NbWGe2Si2 in C2/m was studied in HSE, where its average DOS within approximately ±0.2 eV of the Fermi level equals 0.226 states/eV per atom. Within r²SCAN, WRu2 in P-1 is found to have an average DOS within approximately ±0.2 eV of the Fermi level of 0.715 states/eV per atom. TaW3B4 in Pmm2 was studied in rev-vdW-DF2, where its average DOS within approximately ±0.2 eV of the Fermi level equals 0.353 states/eV per atom. PtBiTe in Pmn21 was studied in r²SCAN, where its average DOS within approximately ±0.2 eV of the Fermi level equals 0.506 states/eV per atom. Within r2SCAN-L, WPd2 in Immm ((001) biaxial strain, ε_∥ = +3%, ε_⊥ = 0) is found to have an average DOS within approximately ±0.2 eV of the Fermi level of 0.625 states/eV per atom, an avg. Fermi velocity v_F of 4.801 10⁵ m/s, an E_strain of 43.09 meV/atom and an average in-plane stress (tensile positive) of 14.44 GPa. Mg6Ir2Cu in P-3m1 was studied in HSEsol, where its average DOS within approximately ±0.2 eV of the Fermi level equals 0.356 states/eV per atom. Within vdW-DF3-opt2, LaCo2GeSi in I4mm is found to have an average DOS within approximately ±0.2 eV of the Fermi level of 0.803 states/eV per atom. In3GaNAs3 in P3m1 was studied in optB88-vdW, where its average DOS within approximately ±0.2 eV of the Fermi level equals 0.119 states/eV per atom.